First-principles data

[r2SCAN+rVV10] RuCp2 adsorbed on bare monoclinic ZrO2(001), associative (non-dissociative) adsorption at 0.93 nm⁻² (remark: the surface is metastable, as it has a lower form; a bond of the surface opens): deformation energy of the surface = 0.48 eV, deformation energy of the adsorbate = 0.23 eV, interaction energy of the deformed adsorbate and surface = -1.99 eV, nonlocal dispersion term of the adsorption energy = -0.67 eV
[DD-RSH-CAM] wurtzite InN (P63mc), Pb on In's site: distance from the Pb atom to its nearest neighbour, N (charge +1) = 2.17 Å, displacement of the Pb atom from the lattice site (charge +1) = 0.01 Å